First-principles data

Task: estimate the r2SCAN+rVV10//rev-vdW-DF2 result for the reaction CH3CH2OH* → CH2CH2OH* + H* on Ru(0001) precovered with 0.6 p-cymene per nm² (1.59 nm² cell, cymene: p-cymene) (remark: the same calculation in rev-vdW-DF2 missed its lab check on clean surfaces' barriers; the clean surface's cell may differ in width).
Answer: energy of the transition state less that on the clean surface, both relative to the gas 0.21 eV

Task: estimate the HSE06 on r2SCAN geometries result for a Zn atom (bonded to 4 O; 3.72 Å from the defect) at an O vacancy (charge +2; the missing O was bonded to 1 Ga and 3 Zn; nearest metals Zn at 2.2 Å, Zn at 2.3 Å, Zn at 2.3 Å, Ga at 2.7 Å and Zn at 3.2 Å) in amorphous In-Ga-Zn oxide (In:Ga:Zn = 1:1:2) (remark: such values missed their lab check; a learned potential made the glass).
Answer: quadrupole coupling C_Q of ⁶⁷Zn 12.6 MHz